Q: What does PBEsol+SOC give for Co3Pt2Pd2Ni [P-4m2]?
A: The electronic DOS in a window of about ±0.2 eV centered on the Fermi energy is 1.345 states/eV per atom, the highest spin moment of any atom is 1.915 μB and the maximum absolute local orbital moment is 0.112 μB.